First-principles data

| Compound | Space group | Case | Theory | Result |
|---|---|---|---|---|
| CuAu-ordered InGaP2 | P-4m2 | - | PET-MAD-S 1.6 (machine-learned potential) | volume 22.9 Å³/atom |
| cubic Ag3V | Pm-3m, cubic | -0.5% uniaxial strain along [111] | LDA | density of states within about 0.2 eV of the Fermi level 0.772 states/eV per atom; mean Fermi velocity 3.246 10⁵ m/s; spin polarisation near the Fermi level 32.35 %; largest spin moment on one atom 2.622 μB |